First-principles data

We ran r2SCAN+D3(BJ) on Cd4ZnS4Se [R3m] (+3.6% biaxial strain in the (0001) plane) and found that its calculated band gap is 1.33 eV.

We ran M08-SO on W<sub>4</sub>S<sub>3</sub>Se<sub>5</sub> [P3m1] ((0001) plane strained biaxially by +1.2%) and found that its calculated band gap is 2.88 eV.